Computed values

| Formula | Space group | Case | Theory | Result |
|---|---|---|---|---|
| hexagonal gallium(III) nitride | - | -1% uniaxial deformation along [1-100] | PET-MAD-S 1.6 (machine-learned potential) | total energy per atom referenced to zero strain 1.073 meV atom⁻¹; uniaxial stress (+ tensile, − compressive) -2.976 GPa |
| Ba2ScVN4 (barium scandium vanadium nitride) | P4mm, tetragonal | -3.6% equibiaxial strain in (100) | PET-OMAD-S (machine-learned potential) | total energy per atom referenced to zero strain 14.81 meV atom⁻¹; average in-plane stress (tensile positive) -4.682 GPa |